Computed values

| compound | case | functional | remark | result |
|---|---|---|---|---|
| interstitial F atom just below the stepped (321) surface of molybdenum | 1.8 F atoms/nm², most stable site up to 2.15 Å deep | RPBE on rescaled rev-vdW-DF2 geometries | the same calculation in rev-vdW-DF2 missed its lab check on pure metals; a host atom moved far off its site | ΔE_abs(F) vs. HF(g) − ½ H2(g) (< 0 exothermic) 3.93 eV; energy relative to adsorbed F 5.64 eV |
| formation of the CHCl⁺/I⁻ ion pair in electron collisions with free CHClI molecules | - | PBE0-D3(BJ)//ωB97X-D3(BJ) | not checked against measurements | thermochemical onset at 0 K 8.68 eV |
| ZB GaAs | Ir at an interstitial site (Ir(i)), net spin 2 μB at charge +1 and 1 μB at charge 0, in a metastable form at charge +1 | hybrid DFT (HSE06) | the spin is unsure | mass-weighted atomic displacement between the relaxed +1 and 0 charge states 4.99 amu^½ Å; largest atom displacement on changing charge state, +1/0 0.29 angstrom |
| SiCl3 adsorbed on Si-terminated tetragonal MoSi2(112) precovered with 3.2 CH per nm² | 1.24 nm² cell | RPBE//rev-vdW-DF2 | the same calculation in rev-vdW-DF2 missed its lab check on clean surfaces | ΔE_form with HCl, SiH4 and H2 gases as the energy reference -2.76 eV |
| gas-phase dissociation IrMe(CO)4 → IrMe(CO)3 + CO | - | B2GP-PLYP-D3(BJ)//ωB97X-D3(BJ) | not checked against measurements | bond dissociation energy at 0 K 0.98 eV |
| gas-phase reaction Ti(nPr)(NMe2)3 → Ti(NMe2)3 + nPr | - | r2SCAN-D4//PBE0-D3(BJ) | - | reaction enthalpy for bond cleavage at 298 K 246.8 kJ mol⁻¹ |
| Ca-doped antipolar orthorhombic Pbca Hf0.5Zr0.5O2 with 3.12% Ca on the cation sites and 1.56% charge-compensating O vacancies on the O sites | clamped to the polar phase's (111) plane at +3% biaxial strain, in its own lowest orientation, one quasi-random Zr16Hf15CaO63 cell | HSE06 on r2SCAN+rVV10 geometries | not checked against measurements | calculated band gap Eg (counting any defect levels) 5.39 eV |
| PH3* on Si-terminated Mo3Si(110) | - | optB88-vdW//rev-vdW-DF2 | the same calculation in rev-vdW-DF2 missed its lab check | Ead (negative = bound) -1.31 eV |